Simulation summary

Q: What does r2SCAN+rVV10 give for Au2CaSrAs2 (P-3m1)?
A: The mass density is 8.04 g/cc, the energy relative to competing phases is -2 meV/atom, the cohesive energy is 4.00 eV per atom and the electronic density of states at the Fermi level N(E_F) is 0.03 per eV per atom.

Q: What does DFT (r2SCAN) give for Al3YN4 (Cmc2_1)?
A: The mass density is 4.02 g/cc, the energy relative to competing phases is 124 meV/atom and the cohesive energy is 5.85 eV per atom.

Q: What does r2SCAN+rVV10 give for NbSeO4 (P-1)?
A: The mass density is 4.37 g/cc, the energy relative to competing phases is 55 meV/atom and the cohesive energy is 5.42 eV per atom.

Q: What does r2SCAN+U give for Ti2Au2O5 (P-1) (without spin polarization)?
A: The mass density is 7.81 g/cc.